First-principles data

Cd13TeS12 (R-3) by r2SCAN+rVV10 → calculated density 6.12 g cm⁻³, formation energy with respect to competing phases 60 meV per atom, energy of cohesion 2.89 eV/atom
LaI2Cl (P21/m) by r2SCAN+rVV10 → calculated density 5.21 g cm⁻³, formation energy with respect to competing phases 5 meV per atom, energy of cohesion 4.25 eV/atom
NaLi2Ba3Lu2YO9 (C222_1) by r2SCAN+rVV10 → calculated density 6.59 g cm⁻³, formation energy with respect to competing phases 66 meV per atom, energy of cohesion 5.81 eV/atom
Ti4Au2AlN2 (P63/mmc) by r²SCAN → calculated density 8.60 g cm⁻³, formation energy with respect to competing phases 53 meV per atom, energy of cohesion 5.43 eV/atom, density of states at the Fermi level 0.65 per eV per atom
Hf3CN2 (Immm) by r²SCAN → calculated density 13.38 g cm⁻³, formation energy with respect to competing phases 2 meV per atom, energy of cohesion 7.73 eV/atom, density of states at the Fermi level 0.25 per eV per atom
PbSnSe2 (P4mm) by vdW-DF3-opt2 → calculated density 7.08 g cm⁻³, density of states at the Fermi level 0.013 per eV per atom
Y4CuAu3Si4 (P63/mmc) by r²SCAN → calculated density 7.69 g cm⁻³, formation energy with respect to competing phases 2 meV per atom, energy of cohesion 4.98 eV/atom, density of states at the Fermi level 0.43 per eV per atom
Na3Ga3SiSe8 (P4/nbm) by r2SCAN+rVV10 → calculated density 4.29 g cm⁻³, energy of cohesion 3.51 eV/atom
CsCuHfS3 (P2_1/m) by r²SCAN → calculated density 5.27 g cm⁻³, formation energy with respect to competing phases 10 meV per atom, energy of cohesion 4.78 eV/atom
PdIn (P2_13) by r²SCAN → calculated density 10.28 g cm⁻³, formation energy with respect to competing phases 0 meV per atom, energy of cohesion 3.82 eV/atom, density of states at the Fermi level 0.32 per eV per atom
Ra2NiPtO6 (P-3m1) by r2SCAN+U → calculated density 8.84 g cm⁻³
NiTi7O16 (P-1) by r²SCAN → calculated density 4.49 g cm⁻³, formation energy with respect to competing phases 42 meV per atom, energy of cohesion 6.43 eV/atom